With HSE06, we obtain for a (100)-oriented tetragonal Rb2NiCl5 surface (I4mm, No. 107) (14.1 Å thin film) a surface energy of 0.1 J/m².